[r2SCAN+rVV10] CdAu₂SnO₄ (P2/m, monoclinic): bulk modulus = 138 GPa
[r²SCAN] DyCdGa (P6̄2m, hexagonal): bulk modulus = 77 GPa
[r²SCAN] ZrNiGe (P-62m): bulk modulus = 160 GPa
[r2SCAN+U] graftonite Fe₃(PO₄)₂ (P2₁/c, monoclinic): bulk modulus = 89 GPa
[r²SCAN] Bi₃Rh₃O₁₁ (Pn3̄, cubic): bulk modulus = 153 GPa
[r²SCAN] Cu₃AlTe₂I₂ (P4̄m2, tetragonal): bulk modulus = 49 GPa
[r²SCAN] W₄B₃ (C2/m, monoclinic): bulk modulus = 331 GPa
[r²SCAN] Ni₂RuAl₃ (P4/mmm, tetragonal): bulk modulus = 189 GPa
[r2SCAN+rVV10] Cu₂CdP₈ (P1, triclinic): bulk modulus = 78 GPa
[r²SCAN] CuHg2GaS4 (I-4): bulk modulus = 70 GPa
[r²SCAN] SrMo₂O₇ (P2₁/c, monoclinic): bulk modulus = 9 GPa
[r²SCAN] Li₂Ba₃Zr(PO₄)₄ (P3̄, trigonal): bulk modulus = 54 GPa
[r²SCAN] Ag₆NiGe₂O₆ (P3̄1m, trigonal): bulk modulus = 139 GPa
[r2SCAN+rVV10] Cs2RbBi (P63/mmc): bulk modulus = 10 GPa
[r²SCAN] TaBP₂O₉ (P2/c, monoclinic): bulk modulus = 60 GPa
[r2SCAN+U] FeAuO₂ (P4₁2₁2, tetragonal): bulk modulus = 90 GPa
[r2SCAN+U] Be₁₅Cr₂O₁₈ (P3̄1m, trigonal): bulk modulus = 212 GPa
[r²SCAN] HfZr₂Pd (Cmcm, orthorhombic): bulk modulus = 112 GPa
[r²SCAN] NbIr2B2 (Cc): bulk modulus = 303 GPa
[r²SCAN] Pd₂Au₃ (Cmcm, orthorhombic): bulk modulus = 167 GPa
[r²SCAN] Zr8Ta3SbO26 (P1): bulk modulus = 167 GPa
[r²SCAN] PdP₂ (Pa3̄, cubic): bulk modulus = 152 GPa
[r²SCAN] BeGe₂O₅ (Pnnm, orthorhombic): bulk modulus = 174 GPa
[r2SCAN+U] NaCuO₂ (Cmcm, orthorhombic): bulk modulus = 56 GPa
[r²SCAN] MgV₂F₆ (C2/m, monoclinic): bulk modulus = 62 GPa
[r²SCAN] VRuIr6 (Fm-3m): bulk modulus = 353 GPa
[r²SCAN] CuF₂ (P4₂/mnm, tetragonal): bulk modulus = 61 GPa
[GGA-PBEsol] La₂AlI₃ (P3̄m1, trigonal): bulk modulus = 16 GPa
[r²SCAN] NaLi₂ErO₃ (P2₁/c, monoclinic): bulk modulus = 105 GPa